We ran HSE06 ΔSCF on r²SCAN+rVV10 geometries on a C atom (in C3H8N; bonded to 3 H and C) of the adsorbed product of the step Si-H* + Hf(NEtMe)4 → Si-NEtMe* + HfH(NEtMe)3 on Si(100)-(2×1), with one H on each dimer atom (coverage 0.85 per nm²) (remark: not checked against measurements; the product may have lower forms) and found that its C 1s core-level shift vs. C bound to 3 H and another C in gas-phase TEMAH is -0.64 eV.